- NaBiHf$_{2}$O$_{6}$ (space group Imm2): HSE06 theoretical energy band gap 4.18 eV
- YSe$_{2}$ (space group P4/nmm): r2SCAN atomic volume 22.9 Å³ per atom
- Pb$_{4}$ZnS$_{3}$Se$_{2}$ (space group I4mm): LDA formation energy -0.51 eV atom⁻¹
- Ta$_{4}$TiCN$_{4}$ (space group P3m1): LDA magnetic moment per atom 0.00 μB per atom
- LaMo5 (space group P4/mmm): BEEF-vdW electronic density of states near the Fermi level (within about 0.2 eV) 1.083 states/eV per atom
- CuInSi2O6 (space group R32): SG4 electronic density of states near the Fermi level (within about 0.4 eV) 0.579 states/eV per atom
- HfZr$_{4}$Ag (space group P4/mmm): LAK electronic density of states near the Fermi level (within about 0.2 eV) 1.009 states/eV per atom
- Ir$_{3}$CuAl$_{4}$ (space group P4/mmm): WC theoretical energy band gap 0.00 eV
- WNi$_{2}$Al (space group P6$_{3}$/mmc): WC electronic density of states near the Fermi level (within about 0.2 eV) 0.734 states/eV per atom
- NaLi2P (space group R3m): RPA@r2SCAN formation energy -0.66 eV atom⁻¹
- TiSn$_{3}$C$_{4}$ (space group R3m): r2SCAN conduction-band effective mass 0.76 mₑ
- TaIr$_{5}$ (space group Cmmm), +1.5% (001) biaxial strain: HSE06 wavenumber of the lowest-lying optical phonon at the Brillouin zone centre (negative if imaginary) 109.0 cm-1
- SnGe$_{2}$Si$_{5}$ (space group Pmm2), -3.6% (100) biaxial strain: r2SCAN (remark: without LO-TO splitting) ω$_{max}$(Γ) 504 cm-1
- CdSb$_{2}$ (space group I4$_{1}$22), -1.5% (110) biaxial strain: PBEsol electronic density of states near the Fermi level (within about 0.2 eV) 0.109 states/eV per atom, E$_{strain}$ 3.590 meV per atom, direction-averaged in-plane stress σ$_{ip}$ (positive for tension) -1.296 GPa
- Pt2S3Te (space group P3m1), +3% biaxial strain in the (0001) plane, other dimensions held: r2SCAN+D3(BJ) (remark: without LO-TO splitting) ω$_{max}$(Γ) 316 cm-1
- CdAl$_{4}$P$_{4}$Te (space group R3m), uniaxially strained by -2% along [11$\bar{2}$0]: r2SCAN unit-cell parameter a 3.962 Å, lattice parameter c 50.44 Å, volumetric mass density 3.475 g cm⁻³, average nearest-neighbor distance ⟨d$_{NN}$⟩ 2.417 Å, shortest bond length from P to its first coordination sphere 2.384 Å, maximum first-shell P–neighbour separation r$_{max}$ 2.483 Å
- CsLiZnO$_{2}$ (space group I$\bar{4}$m2): DSH theoretical energy band gap 5.74 eV
- MgScPtCu (space group F-43m): HISS wavenumber of the lowest-lying optical phonon at the Brillouin zone centre (negative if imaginary) 87.96 cm-1
- half-Heusler HfPdSn: TASK theoretical direct gap E$_{g}$,dir 1.873 eV
- Ba$_{2}$FeTaO$_{6}$ (space group Fm$\bar{3}$m): LAK (remark: not the ground state; doubtful: it includes the strain energy of another functional's geometry) formation energy -3.01 eV atom⁻¹
- Mg$_{2}$Au$_{2}$Ga (space group C2/m): r2SCAN theoretical energy band gap 0.00 eV
- Ta$_{2}$SiGe (space group P2/m): HSE06 atomic volume 16.1 Å³ per atom
- RbLiWO$_{4}$ (space group I$\bar{4}$), uniaxially strained by -2.4% along [001]: PBEsol E$_{strain}$ 0.658 meV per atom, axial stress under uniaxial loading (tensile positive) -0.497 GPa
- NaAlVO4 (space group I-4): PBEsol magnetic moment per atom 0.14 μB per atom